Simulation summary

RuCoNi [P3m1] was studied in MACE-MPA-0 (machine-learned potential), where its bulk modulus K equals 228 GPa.